{"compound": "wurtzite AlN", "space_group": "#186", "system": "point defect Ge_N, charge state -1", "method": "DFT-r2SCAN", "Al Bader charge (mean of 4 atoms, 2.2 Å from defect centre) [e]": 2.33, "net atomic charge from Bader analysis for one Al atom 2.9 Å from the center of the defect [e]": 2.42, "N Bader charge (mean of 10 atoms, 3.2 Å from defect centre) [e]": -2.42}